Compound  Space group  Functional  Result
La11Y5O24  C2  r²SCAN  bulk modulus 124 GPa
La4BiAs2P  P2/m, No. 10  r²SCAN+rVV10  interband ε2 (3 eV) 9.8; interband ε2 (5 eV) 8.2